CCCHCCHO(ads) → CCCHCCO(ads) + H(ads) on the Cu(111) surface
functional: harmonic transition-state theory on rev-vdW-DF2
remark: this method missed its lab check on barriers
log10(k$_{f}$/s⁻¹) at 200 °C: 4.5
log10(k$_{f}$/s⁻¹) at 300 °C: 6.2
log10(k$_{f}$/s⁻¹) at 400 °C: 7.3
log₁₀(k_−1/s⁻¹), reverse step, per site with θ = 1 for each reacting adsorbate, T = 300 °C: 9.1